Calculated properties

1. MgO$_4$Y$_2$ [Imma, orthorhombic], neutral Mg monovacancy (VMg), 28-atom supercell: LDA M$_{tot}$ per cell 2 μB, largest on-site spin moment 0.462 μB
2. BaSrIrO4 [Cmcm]: PBEsol (remark: doubtful: the cell and its end members may not have kept one structure) enthalpy of mixing ΔH$_{mix}$ from the I4/mmm end members Ba$_2$IrO$_4$ and Sr$_2$IrO$_4$ 10.48 meV per atom